When perovskite-phase BaTiO₃ ((001) film at +3% biaxial strain, space group Amm2, pseudocubic axes a ≤ b, single domain at 0 K and fixed strain) is calculated with r²SCAN+rVV10 with PBEsol's Born charges and ε∞ (remark: this method missed its lab check; the cell is polar, so this may be a frozen ferroelectric's response), the mean static permittivity is 40.5, the static permittivity normal to the film is 73.8, the static permittivity along a is 23.8, the static permittivity along b is 23.8 and the static permittivity along c is 73.8.
When rock-salt MgO ((001) film at -1% biaxial strain, space group I4/mmm, pseudocubic axes a ≤ b, single domain at 0 K and fixed strain) is calculated with r²SCAN+rVV10 with PBEsol's Born charges and ε∞ (remark: not checked against measurements; r2SCAN+rVV10 misses the rise in permittivity seen in real (Be,Mg)O films), the mean static permittivity is 9.14, the static permittivity normal to the film is 10.4, the static permittivity along a is 8.52, the static permittivity along b is 8.52 and the static permittivity along c is 10.4.
We ran DFT-LDA on monoclinic P21/c ZrO₂ with 6.25% cation-site Ga doping and 1.56% of O sites vacant for charge compensation (lattice-matched to the polar phase's (111) plane under +3% biaxial strain, own minimum-energy orientation, cation disorder from a single Zr₃₀Ga₂O₆₃ SQS) (remark: not checked against measurements) and found that its mean static permittivity (at fixed strain) is 22.1, its static permittivity normal to the film (at fixed strain, with its long axis at about 55° to the film's normal, its twofold axis at about 55° to the film's normal and the normal within its obtuse angle) is 21.8, its mean optical permittivity is 5.37, its lowest principal static permittivity (at fixed strain) is 19.4, its middle principal static permittivity (at fixed strain) is 21.7 and its highest principal static permittivity (at fixed strain) is 25.2.
We ran GGA-PBEsol on anatase TiO2 with 1 Ba for Ti and 2 interstitial H in 16 formula units (lowest arrangement found, stress-free, space group C2, the ideal anatase cell's axes a ≤ b, single domain at 0 K and fixed strain) (remark: the same calculation in r2SCAN+rVV10 missed its lab check) and found that its mean static permittivity is 39.9, its static permittivity along a is 44.6, its static permittivity along b is 44.6 and its static permittivity along c is 30.6.